First-principles data

compound & space group & case & theory & remark & result \\
\hline
MoSTe & R3m & free-standing 2D crystal, thickness 1 layer & r²SCAN & - & calculated smallest direct gap 1.622 eV \\
Cs$_2$YAsSe & P$\bar{6}$m2 & - & GGA-PBEsol & - & calculated band gap 0.00 eV \\
TaNbC$_2$ & - & thin film exposing the (10$\bar{1}$0) face, ≈8-Å-thick layer & r²SCAN & - & work function 4.61 eV \\
Fe$_3$Co$_3$Ni$_2$Pd & P31m & - & MACE-MPA-0 (machine-learned potential) & - & formation energy 0.04 eV/atom \\
cubic Li$_3$Bi & - & neutral missing Li atom (next to 4 Bi and 4 Li), Li-rich environment, 32 atoms per supercell & MACE-MPA-0+D3(BJ) (machine-learned potential) & - & formation energy 1.10 eV \\
TiOBr & Pmmn & - & r²SCAN & doubtful: it includes the strain energy of another functional's geometry & formation energy -2.41 eV/atom \\
IrO2 & P42/mnm & neutral O vacancy, 24-atom cell & GGA-PBE & - & mean outward shift of the defect site's first shell of neighbours -0.127 Å; largest shift of a host atom 0.198 Å \\
ZrTi$_2$C$_3$ & P$\bar{3}$m1 & neutral missing Zr atom, simulation box of 24 atoms & r²SCAN & - & mean outward shift of the defect site's first shell of neighbours 0.075 Å; largest shift of a host atom 0.082 Å \\
Ni$_3$Ga$_4$ & C2/m & - & GGA-PBE & - & shortest distance between two atoms 2.426 Å \\
(11$\bar{2}$0) GaAlSb$_2$ surface & R3m & 6.6 Å thick layer & GGA-PBE & doubtful: the gap is so narrow that the bands may be crossed or inverted & calculated band gap 0.09 eV \\
Ga6P5As & Pm & - & GGA-PBEsol & - & lattice constant a 6.701 Å; lattice constant b 3.873 Å; lattice constant c 9.479 Å; β of the conventional cell 90.03 ° \\
Ru$_3$Cu & P$\bar{6}$m2 & - & GGA-PBEsol & doubtful: it includes the strain energy of another functional's geometry & formation energy 0.14 eV/atom \\
(1 0 0) CuInF$_4$ surface & C2/m & 3.4 Å thick layer & PBE+U+D3(BJ) & doubtful & surface energy 1.09 J/m2 \\
Sn$_3$Se$_2$Te & P$\bar{3}$m1 & - & HSE06@PBE & doubtful: the gap is so narrow that the bands may be crossed or inverted & calculated smallest direct gap 0.045 eV \\
NaCl-type NaBr & - & neutral interstitial O atom, Na-rich environment, 32 atoms per supercell & PBE+D3 & doubtful: it includes the strain energy of another functional's geometry & formation energy 0.78 eV \\
(0 0 1) rock salt ZnO surface & - & 12.8 Å thick layer & PBEsol+D3(BJ) & - & surface energy 1.49 J/m2 \\